CCSD(T)//ωB97X-D3(BJ) predicts that the gas-phase dissociation Ru(C2H4) → Ru + C2H4 (remark: not checked against measurements; an atom's spin-orbit lowering may be too small) has a 0 K bond dissociation energy of 1.45 eV.

r2SCAN+rVV10 predicts that an unsupported 8-cation-layer (101) slab cleaved from ferroelectric o-HfO$_{2}$ (Pca21) (c-axis polarization, 36 Å² cell, 3 H$_{2}$O added to each surface, 1 H⁺ relocated from the positively poled to the negatively poled surface) (remark: not checked against measurements) has a (d_7,8 − d$_{bulk}$)/d$_{bulk}$ for cation planes numbered from the +P face of -2.0 %.

r2SCAN+rVV10 gives Ge DB with Ge_2O backbonding near the GeO$_{2}$/Ge(001) interface (0.9 Å into the Ge from interface 1, total charge 0, reaction: Ge-H + H2O → Ge-OH + H2) (remark: one path at one site in one model; an end point may not be fully relaxed; more than one step, with one saddle converged; the path dips below its start; not checked against measurements) an activation energy of the forward reaction of 0.85 eV.

r2SCAN+rVV10 gives the band of the O-H stretch of weakly hydrogen-bonded OH bonded to two Al (mixed with the O-H stretch of hydrogen-bonded OH bonded to two Al; one mode per cell) at the reacting site after the step O-H* + MoF6 → O-MoF5* + HF on α-Al$_{2}$O$_{3}$(0001) (hydroxylated, bridging OH: 15.3 nm⁻²) (1.4 nm² supercell) (remark: such values missed their lab check in r2SCAN+rVV10; the product may have lower forms; rough for a hydrogen-bonded group) a Morse estimate of the anharmonic vibrational wave number of 3605 1/cm.